First-principles data

At the PBEsol+DMFT level, CrAs2 (Pnn2) shows a largest lasting moment of a d shell in the paramagnet of 2.386 μB and a largest instantaneous moment of a d shell of 2.817 μB.
According to PBEsol+DMFT, tetragonal TiRhCoIn (I-4m2) has a largest lasting moment of a d shell in the paramagnet of 0.663 μB and a largest instantaneous moment of a d shell of 1.562 μB.
According to PBEsol+DMFT, tetragonal FeIr2Rh(100) (I-4m2) (3.8 Å slab) has a largest lasting moment of a d shell in the paramagnet of 2.850 μB and a largest instantaneous moment of a d shell of 2.991 μB.
At the PBEsol+DMFT level, cubic Co3Si (Fm-3m) shows a largest lasting moment of a d shell in the paramagnet of 1.604 μB and a largest instantaneous moment of a d shell of 1.847 μB.
At the PBEsol+DMFT level, hexagonal SrCo2Al9 (P6/mmm) shows a largest lasting moment of a d shell in the paramagnet of 0.035 μB and a largest instantaneous moment of a d shell of 1.285 μB.
According to PBEsol+DMFT, a Ga atom occupying a Sn lattice site (Ga_Sn) in tetragonal Fe2MnSnN (P4/mmm) (25% Ga-doped) has a largest lasting moment of a d shell in the paramagnet of 1.480 μB and a largest instantaneous moment of a d shell of 2.396 μB.
At the PBEsol+DMFT level, monoclinic Co2Cu2In2BiSb (Pm) shows a largest lasting moment of a d shell in the paramagnet of 0.343 μB, a largest instantaneous moment of a d shell of 1.418 μB and a mass enhancement of the quasiparticles of 1.504.
According to PBEsol+DMFT, tetragonal Ni5Cu4 (I4/mmm) has a largest lasting moment of a d shell in the paramagnet of 0.284 μB and a largest instantaneous moment of a d shell of 1.012 μB.
At the PBEsol+DMFT level, Mn4Al3Zn (Im-3m) shows a largest lasting moment of a d shell in the paramagnet of 2.227 μB and a largest instantaneous moment of a d shell of 2.734 μB.
According to PBEsol+DMFT, trigonal PdAuSnBi(11-20) (P3m1) (4.3 Å slab) has a largest lasting moment of a d shell in the paramagnet of 0.012 μB, a largest instantaneous moment of a d shell of 0.700 μB and a mass enhancement of the quasiparticles of 1.009.
At the PBEsol+DMFT level, tetragonal LiNi2P2 (I4/mmm) shows a largest lasting moment of a d shell in the paramagnet of 0.067 μB and a largest instantaneous moment of a d shell of 0.989 μB.
According to PBEsol+DMFT, orthorhombic SrRh2B2(010) (Fddd) (4.7 Å slab) has a largest lasting moment of a d shell in the paramagnet of 0.038 μB, a largest instantaneous moment of a d shell of 1.193 μB and a mass enhancement of the quasiparticles of 1.039.
According to PBEsol+DMFT, orthorhombic La2Rh4NiAs3 (C222) has a largest lasting moment of a d shell in the paramagnet of 0.319 μB and a largest instantaneous moment of a d shell of 1.217 μB.
According to PBEsol+DMFT, an O atom occupying a N lattice site (O_N) (site 3 of 3) in rhombohedral Ti4CrN5 (R-3m) (20% O-doped) has a largest lasting moment of a d shell in the paramagnet of 2.601 μB and a largest instantaneous moment of a d shell of 2.879 μB.
According to PBEsol+DMFT, a two-dimensional crystal of monoclinic NbWS2Se2 (C2/m) (2 monolayers) has a largest lasting moment of a d shell in the paramagnet of 0.142 μB, a largest instantaneous moment of a d shell of 1.691 μB and a mass enhancement of the quasiparticles of 1.063.
According to PBEsol+DMFT, the (111) surface of L12 PtNi3 (Pm-3m) (8.3 Å film) has a largest lasting moment of a d shell in the paramagnet of 0.607 μB, a largest instantaneous moment of a d shell of 1.065 μB and a mass enhancement of the quasiparticles of 2.662.
According to PBEsol+DMFT, L10 manganese aluminum has a largest lasting moment of a d shell in the paramagnet of 2.482 μB and a largest instantaneous moment of a d shell of 2.904 μB.
At the PBEsol+DMFT level, Zr4TiN5 (I4/m) shows a largest lasting moment of a d shell in the paramagnet of 0.193 μB, a largest instantaneous moment of a d shell of 1.449 μB and a mass enhancement of the quasiparticles of 1.105.
At the PBEsol+DMFT level, a Sb atom occupying a P lattice site (Sb_P) in triclinic ZnFePO5 (P-1) (1 of 4 replaced) shows a largest lasting moment of a d shell in the paramagnet of 4.684 μB and a largest instantaneous moment of a d shell of 4.714 μB.
According to PBEsol+DMFT, the (001) surface of Cd2CuP2O8 (P-1) (6.5 Å film) has a largest lasting moment of a d shell in the paramagnet of 0.859 μB and a largest instantaneous moment of a d shell of 0.938 μB.
At the PBEsol+DMFT level, VPt2Si3 (P-4m2) shows a largest lasting moment of a d shell in the paramagnet of 1.122 μB, a largest instantaneous moment of a d shell of 2.143 μB and a mass enhancement of the quasiparticles of 1.858.
At the PBEsol+DMFT level, a P atom occupying a Ge lattice site (P_Ge) in spinel nickel germanate (1 of 8 replaced) shows a largest lasting moment of a d shell in the paramagnet of 1.879 μB and a largest instantaneous moment of a d shell of 1.912 μB.
According to PBEsol+DMFT, a Ti atom occupying a vanadium lattice site (Ti_V) (site 5 of 5) in triclinic V5O12 (P1) (10% Ti-doped) has a largest lasting moment of a d shell in the paramagnet of 0.870 μB and a largest instantaneous moment of a d shell of 1.622 μB.
According to PBEsol+DMFT, Nb6PtAl (Pm-3) has a largest lasting moment of a d shell in the paramagnet of 0.174 μB and a largest instantaneous moment of a d shell of 1.742 μB.